r2SCAN with a full core hole run on amorphous In-Zn oxide (In:Zn = 1:2), O atom (of a hydroxyl; neighbours Zn at 1.95 Å (which has 4 O), Zn at 1.99 Å (4 O), Zn at 2.04 Å (4 O); H at 1.030 Å; 1.03 Å from the defect) at interstitial H (charge +1; as a hydroxyl; nearest metals Zn at 2.4 Å, Zn at 2.6 Å, Zn at 2.6 Å, Zn at 2.6 Å and Zn at 2.7 Å), 1 eV broadening, energy scale calibrated to ZnO's measured peak (remark: such values missed their lab check; a learned potential made the glass; the structure isn't a minimum in HSE06) finished: onset of the O K-edge absorption (where the cross-section reaches 0.25 Mb) = 533.47 eV, centroid of the O K-edge absorption (over 528 to 548 eV) = 539.93 eV, peak energy of the O K-edge absorption (1st of 3 peaks) = 535.6 eV, peak energy of the O K-edge absorption (2nd of 3 peaks) = 540.3 eV, peak energy of the O K-edge absorption (3rd of 3 peaks) = 543.2 eV